Computed values

r²SCAN + SOC gives TlNbOBr4 (C2) an intrinsic conductivity per unit relaxation time (σ/τ) at T = 600 K of 4.4e-05 ×10¹⁸ per Ω m s and an intrinsic conductivity per unit relaxation time (σ/τ) at T = 900 K of 0.0041 ×10¹⁸ per Ω m s.
r²SCAN + SOC gives Sb2SiTe4 (R-3m) (remark: The undoped crystal's own electrons and holes change the coefficient by 10 μV/K or more up to 10¹⁸ per cm³ at 300 K, up to 10¹⁹ at 600 K and up to 10²⁰ at 900 K, and the second set's often at heavier doping and lower temperature too. Those values hang on the gap, and on giving electrons and holes the same relaxation time. r2SCAN usually makes a gap too narrow. HSE06 gives these bands a gap of 0.13 eV) an intrinsic conductivity per unit relaxation time (σ/τ) at T = 300 K of 0.51 ×10¹⁸ per Ω m s, an intrinsic conductivity per unit relaxation time (σ/τ) at T = 600 K of 3.2 ×10¹⁸ per Ω m s and an intrinsic conductivity per unit relaxation time (σ/τ) at T = 900 K of 8.6 ×10¹⁸ per Ω m s.
r²SCAN + SOC predicts that CuScAs2O7 (C2) (remark: The undoped crystal's own electrons and holes change the coefficient by 10 μV/K or more up to 10¹⁹ per cm³ at 600 K and up to 10²⁰ at 900 K, and the second set's often at heavier doping and lower temperature too. Those values, of which some even have their sign reversed, hang on the gap, and on giving electrons and holes the same relaxation time. r2SCAN usually makes a gap too narrow. HSE06 gives these bands a gap of 2.11 eV; The holes are so heavy that they may hop rather than move in bands, which the calculation assumes) has an intrinsic conductivity per unit relaxation time (σ/τ) at T = 600 K of 0.061 ×10¹⁸ per Ω m s and an intrinsic conductivity per unit relaxation time (σ/τ) at T = 900 K of 0.60 ×10¹⁸ per Ω m s.
r²SCAN + SOC predicts that TaPtAl (F-43m) (remark: The undoped crystal's own electrons and holes change the coefficient by 10 μV/K or more up to 10¹⁸ per cm³ at 600 K and up to 10¹⁹ at 900 K, and the second set's often at heavier doping and lower temperature too. Those values hang on the gap, and on giving electrons and holes the same relaxation time. HSE06 gives these bands a gap of 1.12 eV) has an intrinsic conductivity per unit relaxation time (σ/τ) at T = 600 K of 0.014 ×10¹⁸ per Ω m s and an intrinsic conductivity per unit relaxation time (σ/τ) at T = 900 K of 0.24 ×10¹⁸ per Ω m s.
r²SCAN + SOC gives Cu2MgSiSe2S2 (Fmm2) an undoped electrical conductivity over relaxation time along the a axis at 900 K of 0.00031 ×10¹⁸ per Ω m s, a σbb/τ at zero doping and T = 900 K of 0.00024 ×10¹⁸ per Ω m s and a c-axis electrical conductivity per relaxation time σ/τ of the undoped material at 900 K of 0.00023 ×10¹⁸ per Ω m s.
r²SCAN + SOC gives CaAg2Te2 (P-3m1) an undoped electrical conductivity over relaxation time along the a axis at 900 K of 0.0011 ×10¹⁸ per Ω m s and a c-axis electrical conductivity per relaxation time σ/τ of the undoped material at 900 K of 0.0017 ×10¹⁸ per Ω m s.
r²SCAN + SOC gives RbBiSiS4 (P2_1/c) an intrinsic conductivity per unit relaxation time (σ/τ) at T = 900 K of 9.2e-05 ×10¹⁸ per Ω m s.
r²SCAN + SOC predicts that InTeS (P21/c) (remark: The undoped crystal's own electrons and holes change the coefficient by 10 μV/K or more up to 10¹⁹ per cm³ at 300 K, up to 10²⁰ at 600 K and up to 10²⁰ at 900 K, and the second set's often at heavier doping and lower temperature too. Those values hang on the gap, and on giving electrons and holes the same relaxation time. r2SCAN usually makes a gap too narrow. HSE06 gives these bands a gap of 0.46 eV) has a σ/τ (undoped, best-conducting axis, 300 K) of 0.45 ×10¹⁸ per Ω m s, a σ/τ (undoped, best-conducting axis, 600 K) of 3.7 ×10¹⁸ per Ω m s, a σ/τ (undoped, best-conducting axis, 900 K) of 9.2 ×10¹⁸ per Ω m s, an undoped electrical conductivity normalised by relaxation time τ (second principal axis, 300 K) of 0.43 ×10¹⁸ per Ω m s, an undoped electrical conductivity normalised by relaxation time τ (second principal axis, 600 K) of 3.3 ×10¹⁸ per Ω m s and an undoped electrical conductivity normalised by relaxation time τ (second principal axis, 900 K) of 7.7 ×10¹⁸ per Ω m s.
r²SCAN + SOC predicts that O3-NaRhO2 (remark: The undoped crystal's own electrons and holes change the coefficient by 10 μV/K or more up to 10¹⁸ per cm³ at 900 K, and the second set's often at heavier doping and lower temperature too. Those values hang on the gap, and on giving electrons and holes the same relaxation time. r2SCAN usually makes a gap too narrow. HSE06 gives these bands a gap of 3.22 eV; The holes are so heavy that they may hop rather than move in bands, which the calculation assumes) has an intrinsic conductivity per unit relaxation time (σ/τ) at T = 900 K of 0.00093 ×10¹⁸ per Ω m s.
r²SCAN + SOC gives ordered CdSn0.5Si0.5As2 (I-4) (remark: The undoped crystal's own electrons and holes change the coefficient by 10 μV/K or more up to 10¹⁸ per cm³ at 600 K and up to 10¹⁹ at 900 K, and the second set's often at heavier doping and lower temperature too. Those values hang on the gap, and on giving electrons and holes the same relaxation time. r2SCAN usually makes a gap too narrow. HSE06 gives these bands a gap of 0.89 eV) an undoped electrical conductivity over relaxation time along the a axis at 300 K of 3.2e-05 ×10¹⁸ per Ω m s, an undoped electrical conductivity over relaxation time along the a axis at 600 K of 0.019 ×10¹⁸ per Ω m s, an undoped electrical conductivity over relaxation time along the a axis at 900 K of 0.20 ×10¹⁸ per Ω m s, a c-axis electrical conductivity per relaxation time σ/τ of the undoped material at 300 K of 3.4e-05 ×10¹⁸ per Ω m s, a c-axis electrical conductivity per relaxation time σ/τ of the undoped material at 600 K of 0.019 ×10¹⁸ per Ω m s and a c-axis electrical conductivity per relaxation time σ/τ of the undoped material at 900 K of 0.20 ×10¹⁸ per Ω m s.
r²SCAN + SOC gives Zr2Ni2InBi (I-42d) (remark: The undoped crystal's own electrons and holes change the coefficient by 10 μV/K or more up to 10¹⁹ per cm³ at 600 K and up to 10²⁰ at 900 K, and the second set's often at heavier doping and lower temperature too. Those values, of which some even have their sign reversed, hang on the gap, and on giving electrons and holes the same relaxation time. HSE06 gives these bands a gap of 0.50 eV) an undoped electrical conductivity over relaxation time along the a axis at 300 K of 0.00019 ×10¹⁸ per Ω m s, an undoped electrical conductivity over relaxation time along the a axis at 600 K of 0.093 ×10¹⁸ per Ω m s, an undoped electrical conductivity over relaxation time along the a axis at 900 K of 0.94 ×10¹⁸ per Ω m s, a c-axis electrical conductivity per relaxation time σ/τ of the undoped material at 300 K of 0.00019 ×10¹⁸ per Ω m s, a c-axis electrical conductivity per relaxation time σ/τ of the undoped material at 600 K of 0.090 ×10¹⁸ per Ω m s and a c-axis electrical conductivity per relaxation time σ/τ of the undoped material at 900 K of 0.85 ×10¹⁸ per Ω m s.
r²SCAN + SOC predicts that Ba2ZrTaS6 (P21/c) (remark: The undoped crystal's own electrons and holes change the coefficient by 10 μV/K or more up to 10²¹ per cm³ at 300 K, up to 10²¹ at 600 K and up to 10²¹ at 900 K, and the second set's often at heavier doping and lower temperature too. Those values, of which some even have their sign reversed, hang on the overlap, and on giving electrons and holes the same relaxation time. r2SCAN can close a real gap. HSE06 gives these bands no gap) has a smallest principal value of intrinsic σ/τ at 300 K of 190 ×10¹⁸ per Ω m s, a smallest principal value of intrinsic σ/τ at 600 K of 190 ×10¹⁸ per Ω m s and a smallest principal value of intrinsic σ/τ at 900 K of 190 ×10¹⁸ per Ω m s.